Calculated properties

SCAN gives Ag4O5Te in P-1 a computed band gap of 0.15 eV.